[rev-vdW-DF2//r2SCAN+rVV10] amorphous HfO2 with 6.7 OH per nm², reaction O-H* + Hf(NEtMe)4 → O-Hf(NEtMe)3* + HNEtMe (Hf(NEtMe)4 = tetrakis(ethylmethylamido)hafnium) at a full inhibitor layer of ethanol (bound by EtOH + OH* → C2H5O* + H2O; 5.9 per nm²), less one molecule per cell,, 1.19 nm² cell (remark: not checked against measurements; one patch of a glass that a learned potential made): transition-state level, with the zero of energy at the separated reactants = 1.66 eV, shift of the transition-state energy by the inhibitor, inhibited less uninhibited surface, each at its best site = 3.42 eV, reaction energy from the separated reactants to the adsorbed products = 0.82 eV, energy of the separated products relative to the separated reactants = 0.54 eV
[transition-state theory on r2SCAN+rVV10] clean (110) facet of W, reaction [C8H17S]* + MoCl5 → Cl* + [C8H17S]MoCl4 at a full inhibitor layer of 1-octanethiol (bound by OctSH → C8H17S* + ½ H2; 6.1 per nm²), 1.48 nm² slab cell, gas phase at 10 Pa (remark: not checked against measurements; a higher saddle may lie on the way; from a constrained structure, not a true saddle; other bonds change too; the adsorbed precursor is ionized, so this holds only at about one per cell; the separated products may be too high; the top may be a constrained point on the way into the layer; with estimated vibrations): log10 of the net rate per site in s⁻¹ at 250 °C, ignoring competing reactions = -16.8, log10 of the net rate per site in s⁻¹ at 400 °C, ignoring competing reactions = -13.5, log10 of the net rate per site in s⁻¹ at 550 °C, ignoring competing reactions = -11.3
[transition-state theory on optB88-vdW//r2SCAN+rVV10] disordered RuO2 layer on Ru(0001), with 3.8 OH per nm² (a model of ruthenium's native oxide), H2O adsorbed on a full inhibitor layer of acetic acid (bound by AcOH + OH* → C2H3O2* + H2O; 3.8 per nm²), 1.57 nm² cell (remark: r2SCAN+rVV10 missed its lab check on layers' densities and losses; its electronic state is in doubt; one patch of a glass that a learned potential made): Arrhenius parameter E_a of molecular desorption at 250 °C = 1.07 eV, log10 k_des (k_des in s⁻¹) for desorption of the intact molecule at 150 °C = 4.5, log10 k_des (k_des in s⁻¹) for desorption of the intact molecule at 250 °C = 6.9, log10 k_des (k_des in s⁻¹) for desorption of the intact molecule at 350 °C = 8.6, log10 k_des (k_des in s⁻¹) for desorption of the intact molecule at 450 °C = 9.8
[r2SCAN+rVV10] clean (111) facet of Cu, reaction [C4H11O3Si]* + HfCp(NMe2)3 → NMe2* + [C4H11O3Si]Hf(C5H5)(NMe2)2* (HfCp(NMe2)3 = (cyclopentadienyl)tris(dimethylamido)hafnium) at a full inhibitor layer of butyltrihydroxysilane (bound by Si(nBu)(OH)3 → SiC4H11O3* + ½ H2; 5.4 per nm²), simulation cell cross-section 1.48 nm² (remark: not checked against measurements; a surface atom is drawn up, over an unknown barrier; an inhibitor lifts off the surface, over an unknown barrier; from a constrained structure, not a true saddle; the reference layer relaxed to a lower form): transition-state level, with the zero of energy at the separated reactants = 3.93 eV, activation barrier from the adsorbed state = 4.51 eV
[transition-state theory on rev-vdW-DF2//r2SCAN+rVV10] bare TiN(100) surface, bis(ethylcyclopentadienyl)ruthenium adsorbed on a full inhibitor layer of pentanenitrile (bound by BuCN → C5H8N* + ½ H2; 2.8 per nm²), less one molecule per cell,, simulation cell cross-section 1.78 nm² (remark: not checked against measurements; its electronic state is in doubt; with estimated vibrations): Arrhenius parameter E_a of molecular desorption at 250 °C = 1.14 eV, log10 k_des (k_des in s⁻¹) for desorption of the intact molecule at 150 °C = 4.6, log10 k_des (k_des in s⁻¹) for desorption of the intact molecule at 250 °C = 7.2, log10 k_des (k_des in s⁻¹) for desorption of the intact molecule at 350 °C = 9.0
[transition-state theory on r2SCAN+rVV10] clean (110) facet of Mo, H2 adsorbed on a full inhibitor layer of pyridine (bound by pyridine → C5H4N* + ½ H2; 4.6 per nm²), 1.54 nm² slab cell, gas phase at 10 Pa (remark: this method missed its lab check on layers' densities and losses): log10 θ_eq of the intact molecule at 250 °C, neglecting reactions = -7.7
[optB88-vdW//r2SCAN+rVV10] a-SiO2 with a surface OH coverage of 4.1 per nm², reaction [C8H17O3P]H* + Hf(NMe2)4 → [C8H17O3P]Hf(NMe2)3* + HNMe2 (Hf(NMe2)4 = tetrakis(dimethylamido)hafnium) at a full inhibitor layer of octylphosphonic acid (bound by OctPO3H2 + OH* → PC8H18O3* + H2O; 4.1 per nm²), less one molecule per cell,, simulation cell cross-section 1.45 nm² (remark: not checked against measurements; one patch of a glass that a learned potential made; the reference layer relaxed to a lower form; the slab has a lower form): reaction energy from the separated reactants to the adsorbed products = -1.68 eV
[transition-state theory on optB88-vdW//r2SCAN+rVV10] amorphous Al2O3 with 7.2 OH per nm², carrying the product of O-H* + MoO2Br2 → O-MoO2Br* + HBr, H2 adsorbed, 1.11 nm² cell (remark: not checked against measurements; one patch of a glass that a learned potential made; the slab has a lower form): Arrhenius parameter E_a of molecular desorption at 250 °C = 0.04 eV, log10 k_des (k_des in s⁻¹) for desorption of the intact molecule at 150 °C = 12.7, log10 k_des (k_des in s⁻¹) for desorption of the intact molecule at 250 °C = 12.8, log10 k_des (k_des in s⁻¹) for desorption of the intact molecule at 350 °C = 12.8, log10 k_des (k_des in s⁻¹) for desorption of the intact molecule at 450 °C = 12.8